DFT results

PBEsol gives the band of the O-H stretch of weakly hydrogen-bonded OH bonded to Si (one mode per cell) at the reacting site after the step O-Mo(NMe2)3* → O-MoH(NMe2)2* + MeN=CH2 (earlier: Mo(NMe2)4 binds at O-H and loses NMe2 as HNMe2) on (101) surface of α-cristobalite SiO2 with 4.9 Q³ silanols/nm² (1.6 nm² per periodic cell) (remark: not checked against measurements; the product may have lower forms) an infrared band strength per cell for out-of-plane polarisation of 180 km/mol.